crystal; space group; theory; result
trigonal AcZnSnH; No. 156; r²SCAN; "principal component of the electric field gradient at the tin site -6.86 ×10²¹ V/m²; electric field gradient asymmetry η at the tin nucleus 0.00; principal component of the electric field gradient at the hydrogen site 0.137 ×10²¹ V/m²; electric field gradient asymmetry η at the hydrogen nucleus 0.00; magnitude of e²qQ/h at the H site 0.0095 MHz; highest-frequency H NQR line 0.0071 MHz"
tetragonal ordered Mg0.5Zn0.5Al; No. 139; r²SCAN; "unscreened free-electron (Drude) plasma energy 9.89 eV; smallest eigenvalue of the unscreened plasma frequency tensor 9.60 eV; position of the lowest plasmon resonance 13.92 eV; −ε1/ε2 at 633 nm 0.87; solar absorptance of an opaque sample 14 %; visible light transmission (VLT) through a 10 nm film 8 %"
monoclinic MnBrCl2; No. 12; r²SCAN+U+rVV10; volume 25.0 A^3/atom
rhombohedral Ba2AuO2Br; No. 166; r²SCAN+rVV10; "convex hull distance ΔE_hull 10 meV per atom; cohesive energy 4.79 eV/atom; density ρ 6.08 g/cm³; formation energy per atom including spin-orbit coupling -2.208 eV/atom"
Ba2YMoO6; P21/c; r²SCAN+U shifted to the HSE06 gap; "calculated absorption threshold measured from the band-gap energy 0.68 eV; lowest photon energy with direct absorption coefficient α_dir ≥ 10 μm⁻¹ 1.82 eV; direct absorption coefficient at 589 nm 4.0 per μm; theoretical maximum power conversion efficiency of a 0.5 μm thick solar cell from direct absorption 10.0 %"
Sr2Zn3Sn; Fmmm; r²SCAN; "elastic stiffness C11 36.9 GPa; elastic stiffness C12 29.5 GPa; elastic stiffness C13 30.4 GPa; elastic stiffness C22 93.2 GPa; elastic stiffness C23 23.0 GPa; elastic stiffness C33 90.3 GPa"
monoclinic Fr2GeB4O9; No. 5; r²SCAN; "convex hull distance ΔE_hull 0.0 meV per atom; density ρ 4.92 g/cm³; formation energy per atom including spin-orbit coupling -2.417 eV/atom"
triclinic Li2TlReCl8; No. 2; r²SCAN+rVV10; ΔEf -1.31 eV/atom
Na4AlSbO6; C2; r²SCAN; volume 10.9 A^3/atom
AgAu4; Immm; r²SCAN; "⟨q_Bader⟩(Ag) 0.27 e; ⟨q_Bader⟩(Au) -0.07 e"
tetragonal HfRh2Au; No. 123; r²SCAN; "G 105 GPa; modulus of elasticity 272 GPa; Poisson's ratio ν 0.29; density ρ 15.3 g/cm³; hydrostatic bulk modulus 219 GPa; elastic anisotropy index Aᵁ 0.37"
trigonal Sr3Cu2RhO9; No. 164; r²SCAN; "ratio of bulk modulus to shear modulus 2.13; longitudinal speed of sound 6.41 km s⁻¹; transverse elastic wave velocity vt 3.45 km s⁻¹; average elastic wave velocity vm 3.85 km s⁻¹; Debye temperature TD 505 K; κ_min 1.4 W/mK"